{"formula": "Sc₃Rh₂Ga₉", "sg": "#71", "xc": "r2SCAN", "d_NN(Ga–Ga) [Å]": 2.47, "nearest-neighbour bond length d(Rh–Ga) [Å]": 2.57, "nearest-neighbour bond length d(Sc–Rh) [Å]": 2.91, "nearest-neighbour bond length d(Sc–Ga) [Å]": 2.96}
{"formula": "CaCu₅In₇", "sg": "#44", "xc": "r2SCAN", "nearest-neighbour bond length d(Cu–In) [Å]": 2.68, "d_NN(Cu–Cu) [Å]": 2.70, "nearest-neighbour bond length d(Ca–In) [Å]": 3.14}
{"formula": "Ta₃TeCl₇", "sg": "#164", "xc": "r2SCAN+rVV10", "nearest-neighbour bond length d(Ta–Cl) [Å]": 2.42, "nearest-neighbour bond length d(Ta–Te) [Å]": 2.71}
{"formula": "CaRh2Al3", "sg": "Cmcm", "xc": "r2SCAN", "nearest-neighbour bond length d(Rh–Al) [Å]": 2.46, "nearest-neighbour bond length d(Ca–Al) [Å]": 3.12}
{"formula": "Mg₁₄ZnAl", "sg": "#123", "xc": "r2SCAN", "nearest-neighbour bond length d(Mg–Zn) [Å]": 3.03, "d_NN(Mg–Mg) [Å]": 3.04, "nearest-neighbour bond length d(Mg–Al) [Å]": 3.05}
{"formula": "LiTi₃Cl₈", "sg": "#8", "xc": "r2SCAN+U+rVV10", "nearest-neighbour bond length d(Ti–Cl) [Å]": 2.45, "nearest-neighbour bond length d(Li–Cl) [Å]": 2.49}
{"formula": "CaPt₇Bi₂P₂", "sg": "#139", "xc": "r2SCAN", "nearest-neighbour bond length d(Pt–P) [Å]": 2.28, "nearest-neighbour bond length d(Ca–Pt) [Å]": 2.82, "nearest-neighbour bond length d(Pt–Bi) [Å]": 2.83}
{"formula": "C17H12Mn2O5", "sg": "Pmn21", "xc": "r2SCAN+rVV10", "nearest-neighbour bond length d(H–C) [Å]": 1.08, "nearest-neighbour bond length d(C–O) [Å]": 1.16, "d_NN(C–C) [Å]": 1.40, "nearest-neighbour bond length d(Mn–C) [Å]": 1.76}
{"formula": "LaPtAl₂", "sg": "#63", "xc": "r2SCAN", "nearest-neighbour bond length d(Pt–Al) [Å]": 2.54, "nearest-neighbour bond length d(La–Pt) [Å]": 3.12}
{"formula": "GdCrSeO6", "sg": "P-31c", "xc": "r2SCAN+U", "nearest-neighbour bond length d(Se–O) [Å]": 1.80, "nearest-neighbour bond length d(Cr–O) [Å]": 1.97, "nearest-neighbour bond length d(Gd–O) [Å]": 2.33}
{"formula": "Ho₂Mo₂C₃", "sg": "#12", "xc": "r2SCAN", "nearest-neighbour bond length d(Mo–C) [Å]": 2.02, "nearest-neighbour bond length d(Ho–C) [Å]": 2.41}
{"formula": "Cs₂ScPaTe₄", "sg": "#10", "xc": "r2SCAN+rVV10", "nearest-neighbour bond length d(Sc–Te) [Å]": 3.00, "nearest-neighbour bond length d(Pa–Te) [Å]": 3.12, "nearest-neighbour bond length d(Cs–Te) [Å]": 3.69}
{"formula": "Hf₂In", "sg": "#139", "xc": "r2SCAN", "nearest-neighbour bond length d(Hf–In) [Å]": 3.05}
{"formula": "Ba₃GaO", "sg": "#221", "xc": "r2SCAN+rVV10", "nearest-neighbour bond length d(Ba–O) [Å]": 2.70, "nearest-neighbour bond length d(Ba–Ga) [Å]": 3.82}
{"formula": "LaCu₄Ag", "sg": "#216", "xc": "r2SCAN", "d_NN(Cu–Cu) [Å]": 2.52, "nearest-neighbour bond length d(Cu–Ag) [Å]": 3.00, "nearest-neighbour bond length d(La–Cu) [Å]": 3.01}
{"formula": "EuAg₂GeSe₄", "sg": "#23", "xc": "r2SCAN+rVV10", "nearest-neighbour bond length d(Ge–Se) [Å]": 2.36, "nearest-neighbour bond length d(Ag–Se) [Å]": 2.60, "nearest-neighbour bond length d(Eu–Se) [Å]": 3.21}